La2Rh4PtAs3 (lanthanum rhodium platinum arsenide) (P-4m2, No. 115) by r²SCAN → mean Bader charge (La) 1.58 e, mean Bader charge (Rh) -0.45 e, mean Bader charge (Pt) -0.67 e, mean Bader charge (As) -0.23 e
Cu2NiF6 (copper nickel fluoride) (C2/m, No. 12) by r2SCAN+U → mean Bader charge (Cu) 1.44 e, mean Bader charge (Ni) 1.53 e, mean Bader charge (F) -0.73 e
Zn3NF3 (Pm-3m) by r²SCAN → mean Bader charge (Zn) 1.34 e, mean Bader charge (N) -1.63 e, mean Bader charge (F) -0.80 e
KAmPo2 (R-3m, No. 166) by r2SCAN+rVV10 → mean Bader charge (K) 0.78 e, mean Bader charge (Am) 1.41 e, mean Bader charge (Po) -1.10 e
CsAuF6 (cesium gold fluoride) (R-3, No. 148) by r²SCAN → mean Bader charge (Cs) 0.97 e, mean Bader charge (Au) 2.21 e, mean Bader charge (F) -0.53 e
C17H13NO3 (P-1, No. 2) by r2SCAN+rVV10 → mean Bader charge (C) 0.24 e, mean Bader charge (H) 0.07 e, mean Bader charge (O) -1.19 e, mean Bader charge (N) -1.33 e
Mn-Ru-Rh compound Mn2RuRh9 (P4/mmm, No. 123) by r²SCAN → mean Bader charge (Mn) 0.90 e, mean Bader charge (Ru) 0.25 e, mean Bader charge (Rh) -0.23 e
TlIn5S6 (thallium indium sulfide) (P21/m, No. 11) by r2SCAN+rVV10 → mean Bader charge (Tl) 0.65 e, mean Bader charge (In) 1.06 e, mean Bader charge (S) -0.99 e